First-principles data

Si on Ga's site with added H near the interface of Al2O3 on cation-terminated In0.5Ga0.5As(001), 3.7 Å deep in In0.5Ga0.5As, from interface 1 at its cation-terminated top (001) face bordering Al2O3 by TASK (remark: one site in one model; a metastable level in HSE06; the passivant doesn't stay bonded at the defect; includes a wider rearrangement of the stack; the same calculation in HSE06 missed its lab check) => transition level above valence band of In0.5Ga0.5As (+2/+1) 0.80 eV